| compound | symmetry | theory | mean distance from the Zr site to its 6 nearest neighbours [Å] |
|---|---|---|---|
| ZrPt2S2Se4 | C2/m | r2SCAN+D3(BJ) | 2.606 |